Simulation summary

TASK gives O interstitial near the amorphous HfO2/amorphous InGa3Zn2O8 interface (6.3 Å into the amorphous InGa3Zn2O8 from interface 1, bonded to 1 Ga + 1 O at charge +1, bonded to 1 Ga + 1 In + 2 Zn at charge -2) (remark: one site in one model; a metastable level in HSE06; the glass itself may hold the carrier; includes a wider rearrangement of the stack; the defect moves or rebonds away from this site; not converged with the cell's size; its depth differs with its charge; the same calculation in HSE06 missed its lab check) a (-1/-2) charge transition level above the a-InGa3Zn2O8 VBM of 0.56 eV.